First-principles data

According to r2SCAN+rVV10, the band of the Si-H stretch of SiH2 bonded to two O (2 modes per cell) at the reacting site after the step O-H* + O-SiH3* → (O)2SiH2* + H2 (earlier: SiH3(NiPr2) binds at O-H and loses NiPr2 as HNiPr2) on amorphous SiO₂ with 4.1 OH/nm² (1.5 nm² cell) (remark: one small patch, and a learned potential made the glass; the product may have lower forms) has an average length of the stretching bonds of 1.471 angstrom and a k_∥ (Cartesian, interatomic, along the bond) of 17.6 eV/Å².